low-density amorphous InGaZnO4 (5.24 g/cm³), O atom (bonded to 1 In, 1 Ga and 1 Zn at 1.83 to 2.05 Å) (the higher in coupling of 2 such), quenched sample no. 7, free of defects by LAK on r2SCAN geometries (remark: such values missed their lab check; a learned potential made the glass) → nuclear quadrupole coupling constant C_Q of ¹⁷O 4.44 MHz